the reaction Al(CH3)Cl2* → Al(CH3)Cl* + Cl* on Al-terminated NiAl(100)
functional: RPBE//rev-vdW-DF2
remark: this method puts whole depositions too far uphill
reaction energy E_rxn, non-interacting separate adsorbates: -0.02 eV

a-In-Ga-O (cation ratio In:Ga = 2:1), In atom (bonded to 6 O; to 7 O without the defect; 3.15 Å from the defect) at interstitial H (charge -1; as a hydroxyl; nearest metals Ga at 2.4 Å, In at 2.6 Å, Ga at 2.8 Å, In at 3.0 Å and In at 3.1 Å)
functional: LAK on r²SCAN geometries
remark: such values missed their lab check, which had only other elements; a learned potential made the glass; metals trap two of the electrons, and in HSE06 such forms are almost never as stable as charge +1
¹¹⁵In quadrupolar coupling constant C_Q: 310 MHz

bare Rh(111), Cl atom (in Cl3MoO; bonded to Mo, and to Rh of the surface; one of 2 alike) of the adsorbed product of the step MoOCl4 → MoOCl3* + Cl*, coverage 1.01 per nm²
functional: RPBE ΔSCF on r²SCAN+rVV10 geometries
remark: not checked against measurements; the product may have lower forms
Cl 2p3/2 binding energy shift relative to Cl bonded to Mo in gas-phase MoOCl₄ (work function of the adsorbate-free surface added): -2.23 eV

bare Ru(0001), band of the umbrella of CH3 bonded to N (one mode per cell) at the reacting site after the step NMe2* → MeN=CH2* + H* (earlier: NMe2 is adsorbed alone), 1.0 nm² cell
functional: rev-vdW-DF2
remark: such values missed their lab check in r2SCAN+rVV10; the product may have lower forms
harmonic vibrational wavenumber ν̃: 1376 cm-1

m-hafnia, silver interstitial (Agᵢ), charge 0, spin 1/2, about C1 symmetry, nucleus: Ag with 3 O at 2.13 to 2.32 Å and 4 Hf at 2.57 to 2.83 Å, part of the defect and with the most spin
functional: DD-PBE0 on HSE06 geometries
remark: this charge is never the stable one
net spin within the atom's Voronoi cell: 0.221 electrons

H_i point defect near the interface of a-La₂O₃ on a-HfO₂, depth of 5.2 Å in amorphous HfO₂ from interface 1, 1 O neighbor(s) in charge state +1, 3 Hf neighbor(s) in charge state -1
functional: TASK
remark: one site in one model; the same calculation in HSE06 missed its lab check
+1/-1 CTL referenced to the VBM of amorphous La₂O₃: 2.40 eV

(101)-oriented alpha-cristobalite SiO₂ with 4.9 Q3 Si-OH surface sites per nm², band of the bend of CH bonded to two C and Ru (the 2nd highest in wavenumber of 6 such; one mode per cell) at the reacting site before the step O-Ru(C5H5)(CO)2* + H2O → O-Ru(OH)(CO)2* + CpH (earlier: RuCpEt(CO)2 binds at O-H and loses Et as C2H6), cell area 1.6 nm²
functional: rev-vdW-DF2
remark: such values missed their lab check in r2SCAN+rVV10
harmonic vibrational wavenumber ν̃: 1241 cm-1

a-Ga-Zn-O (cation ratio Ga:Zn = 1:1), Zn atom (bonded to 4 O; 2.64 Å from the defect) at an O vacancy with one H 2.2 Å away (charge -1; as H on metal; the missing O was bonded to 2 Ga and 2 Zn; the metals nearest to the vacant site are Ga at 1.4 Å, Ga at 1.6 Å, Zn at 2.1 Å, Zn at 2.6 Å and Zn at 2.7 Å)
functional: HSE06 on r²SCAN geometries
remark: such values missed their lab check; a learned potential made the glass; metals trap two of the electrons
electric quadrupole interaction constant C_Q(⁶⁷Zn): 36.8 MHz

arsenic vacancy with added fluorine near the interface of pseudomorphic In₀.₅Ga₀.₅As on InP(001), d_int = 0.8 Å (in In₀.₅Ga₀.₅As, from interface #1)
functional: HSE06 hybrid DFT
remark: one site in one model; shallow levels aren't counted; its depth differs with its charge
most stable defect charge state with the Fermi energy at the valence-band maximum of In₀.₅Ga₀.₅As: 2 e
stable charge state at the CBM of In₀.₅Ga₀.₅As: 0.00 e

[MoO(SO₄)(OH)(H₂O)₃] in water, distorted octahedral, doublet, ligand bound by 1 sulfuryl O; ligand, in any protonation state: sulfate
functional: ωB97M-V/SMD//B3LYP-D4 with no outer waters
Wiberg bond order from Mo to the ligand's sulphuryl O: 0.62
Mo–O(oxo) WBI: 1.96
Wiberg bond order of the Mo–hydroxide bond: 0.88
min. Mo–O(aqua) Wiberg bond order (WBO): 0.21
Mo–H₂O Wiberg bond order (highest value): 0.35

bixbyite indium(III) oxide [Ia-3, cubic], titanium–magnesium defect pair (TiIn–MgIn), charge 0, on the In site with 6 O at 2.18 Å and the In site with 6 O at 2.13 to 2.23 Å, atom: Ti with 6 O at 1.90 to 2.16 Å, part of the defect
functional: r²SCAN ΔSCF
remark: such values missed their lab check, which had only other elements
Ti 2p binding energy minus that of titanium substituting for indium in charge state +1: -0.39 eV
initial-state term of ΔE_B(Ti 2p) (reference: Ti on the In site, defect charge +1): -0.41 eV
final-state contribution to the Ti 2p core-level shift relative to Ti on the In site in charge state +1: 0.02 eV

Ga-site W near the a-Al₂O₃/a-InGa₃Zn₂O₈ interface, distance to interface 1 = 0.6 Å, in a-InGa₃Zn₂O₈, O coordination number 4
functional: HISS
remark: one site in one model; includes a wider rearrangement of the stack; a lower state of another sort isn't counted; not converged with the cell's size
effective correlation energy U for defect charge q = +2: -0.09 eV

diffusion of the pair of substitutional Cu and a vacancy on Ti sites along the Σ11 (113)[1-10] symmetric tilt grain boundary in rock-salt TiN
functional: GGA-PBEsol
remark: not checked against measurements
segregation energy of the defect from the TiN lattice interior (negative = trapped at the boundary): -2.17 eV

pristine (001) facet of m-ZrO₂, C atom (in C5H7O2; bonded to 3 H and C; one of 2 alike) of reacted acetylacetone (enol) (split into C5H7O2 (on Zr) and H (on O)), at a coverage of 0.93/nm²
functional: r²SCAN on r²SCAN+rVV10 geometries
remark: the surface is metastable, as it has a lower form; other products may be lower
net Bader charge of the carbon atom in the ground state: -0.07 e
q_Bader(C) with the core hole (hole charge included): -1.18 e
Bader electron gain ΔN of the adsorbate in response to core ionization (overestimates the transferred charge): 0.13
peak-to-peak variation of the initial-state carbon 1s shift among like atoms: 0.17 eV

a free-standing (100) film of 6 cation layers cut from polar orthorhombic (Pca21) Hf0.5Zr0.5O2, polar axis c, Hf and Zr in alternate planes, 1×2 cell, bare, doped with 1 Ba for Hf and 1 O vacancy per 51 Å² cell, dopants in the second cation layer at the face with the lower vacuum level before doping
functional: r²SCAN on r²SCAN+rVV10 geometries
remark: not checked against measurements; includes a lasting rearrangement of the host
solution energy per barium atom from rock-salt BaO, releasing monoclinic HfO₂: 0.871 eV per Ba
Δ(ΔE_vac) on doping (higher minus lower vacuum-level face of the undoped film): 0.32 eV

tetragonal germania, beryllium at the germanium position (BeGe)
functional: r2SCAN meta-GGA
no. of unpaired electrons for defect charge 0: 0.0
no. of unpaired electrons for defect charge -1: 1
no. of unpaired electrons for defect charge -2: 0.0
local magnetic moment on the Be atom in charge state -1, within its PAW sphere: -0.01 Bohr magnetons

a-In-Zn-O (cation ratio In:Zn = 1:1), O atom (bonded to 3 In and 1 Zn; 3.80 Å from the defect) at interstitial H (charge -1; as H on metal; nearest metals In at 1.9 Å, Zn at 2.0 Å, In at 2.2 Å, In at 3.0 Å and In at 3.4 Å)
functional: r2SCAN meta-GGA
remark: such values missed their lab check; a learned potential made the glass; usually not the lowest form at this charge; includes a lasting rearrangement of the glass
C_Q(¹⁷O): 1.96 MHz
η_Q: 0.85

amorphous Si2N2O, reaction Si-N + H2S → Si-SH + H-N of one molecule with one Si-N bond, at one 1.69 Å bond picked as typical, with the attacked Si bonded to 3 N and 1 O, and the leaving N to 3 Si at angles of 121° and 139° to the bond, with the molecule beside it, before it reacts
functional: r²SCAN+rVV10
remark: a learned potential made the glass; other bonds change too
partial charge of the attacked silicon from Bader analysis: 3.07 e
net Bader charge on the departing N: -2.32 e
atoms-in-molecules (AIM) net charge of the molecule's sulfur: -0.26 e
Bader charge on the transferred H atom: 0.04 e

first intermediate along the pathway for aqueous Si–O cleavage by H₃PO₄ in SiO₂ modeled as the Si(OSiH₃)F₂-OSiH₃ cluster, 4 further explicit waters, etchant at 1 mol/L, associative path; at this point: adduct
functional: ωB97M-V/SMD//B3LYP-D4
Si-O Wiberg bond order (bond to the leaving group): 0.67
IAO net charge q(Si) of the central atom: 1.95 e
leaving O atom charge (IAO): -1.00 e

CH₂CCHC(CH₂)O on Al/Cu-terminated η2-CuAl(001) (axis setting b < c < a)
functional: optB88-vdW//rev-vdW-DF2
remark: the same calculation in rev-vdW-DF2 missed its lab check
formation energy referenced to gas-phase CH₄, H₂O and H₂: 4.20 eV

Si(100)-(2×1) with the dangling bond of every dimer atom saturated by one H, Sb atom (in Cl2Sb; bonded to 2 Cl, and to Si of the surface) of the adsorbed product of the step Si-H* + SbCl3 → Si-SbCl2* + HCl, at a coverage of 0.85/nm²
functional: PBEsol ΔSCF on r²SCAN+rVV10 geometries
remark: its lab check passed, but had no case like this; its calibration, in a metal, may not carry over; the product may have lower forms; less sure, as electrons probably drifted into a level that the hole pulls down
Sb 3d5/2 BE (vs. E_vac of the adsorbate-free surface, one-point calibration to experiment): 534.57 eV

gaseous FeCp(CO)2, name: dicarbonyl(cyclopentadienyl)iron
functional: binary-encounter-Bethe (BEB) theory on G0W0 levels//ωB97X-D3(BJ)
remark: not checked against measurements
maximum of the total ionization cross section σ_ion(E) for electron collisions: 21.6 Å²
electron impact energy at maximum σ_ion: 86 eV

hydroxylated α-Al2O3(0001), with 15.3 bridging OH per nm², Si atom (in a molecule with no bond to the surface; bonded to 3 O and C) of intact adsorbed (3-aminopropyl)triethoxysilane, coverage 0.73 per nm²
functional: r²SCAN+rVV10
d_Si-O: 1.64 angstrom
d_Si-C: 1.85 angstrom
height h above the top non-H atom of the adsorbate-free slab: 3.4 angstrom

BN (boron nitride) [F-43m, cubic], iron interstitial (Feᵢ), charge state -1, 1 unpaired electron, free-carrier scattering neglected, defect concentration 1 × 10²⁰ cm⁻³
functional: HSE06 (partly with r²SCAN force constants) + T-matrix and Boltzmann transport
remark: the same calculation in r2SCAN missed its lab check on dopants that give free carriers; the defect's scattering is probably a little low; leaves out scattering by the defect's spin or reorientation; from a small supercell, whose images affect the defect strongly
mean defect scattering rate of 3 THz phonons: 3.0 ns⁻¹
mean defect scattering rate of 4 THz phonons: 340 ns⁻¹
mean defect scattering rate of 6 THz phonons: 40 ns⁻¹
mean defect scattering rate of 8 THz phonons: 280 ns⁻¹
mean defect scattering rate of 12 THz phonons: 250 ns⁻¹
mean defect scattering rate of 16 THz phonons: 220 ns⁻¹